Simulation summary

When MoSnTe<sub>4</sub> [P-6m2] is calculated with HSE12s (remark: doubtful), the DOS within ~0.4 eV of E<sub>F</sub> is 0.335 states/eV per atom. When a (100)-oriented GdCsTe<sub>4</sub> surface [P4/nbm] (6.8 Å film) is calculated with DFT (PBEsol), the electron affinity χ is 3.92 eV. We ran r2SCAN meta-GGA on a (110)-oriented zircon-type CrLuO<sub>4</sub> surface (9.9 Å film) and found that its net magnetic moment μ is 0.17 Bohr magnetons per atom. When substitutional sulfur on the tellurium site (STe) (site 4 of 6) in HgCdTe<sub>2</sub> [P3m1] (1 in 24) is calculated with r2SCAN meta-GGA, the ΔE<sub>sub</sub> is 0.16 eV.